Simulation summary

Within r²SCAN ΔSCF on r²SCAN+rVV10 geometries, a surface Hf atom (bonded to 6 O, and to Cl of the adsorbate; 1.1 Å below the adsorbate-free surface's top heavy atom) beside reacted TiCl4 (split into Cl3Ti (on Hf and O) and Cl (on Hf)) on clean monoclinic HfO2(001) surface (surface coverage 0.95 nm⁻²) (remark: its lab check passed, but had no case like this; the surface is metastable, as it has a lower form; other products may be lower; less sure for a transition metal in a compound) is found to have a core-level Hf 4f7/2 binding-energy shift (relative to the substrate's own line) of -0.14 eV, an initial-state part of the Hf 4f7/2 shift (relative to the substrate's own line) of -0.22 eV and a final-state (screening) part of the Hf 4f7/2 shift (relative to the substrate's own line) of 0.08 eV.